Within r2SCANh, ferroelectric tin thiohypodiphosphate (at the r²SCAN equilibrium geometry) is found to have a calculated E_g of 2.89 eV. LaRhO3 (Pnma) (on the r2SCAN structure) was studied in G0W0@HSE06, where its calculated E_g equals 2.46 eV. Measurements on it find a band gap of 1.6 eV.